DFT results

formula; case; method; remark; ¹¹⁵In isotropic hyperfine constant [MHz]; anisotropic ¹¹⁵In hyperfine interaction constant b (A∥ = a + 2b) [MHz]
c-indium(III) oxide; Si_In-Mg_In pair, charge +1, spin 1/2, on the In site with 6 O at a mean 2.18 Å and the In site with 6 O at a mean 2.19 Å, about C1 symmetry, nucleus: In with 6 O at 2.13 to 2.23 Å, 4.76 Å from the atom with the most spin; hybrid DFT (HSE06); "a lower, rearranged state exists; the isotropic part lacks core polarization"; -14.9; 1.21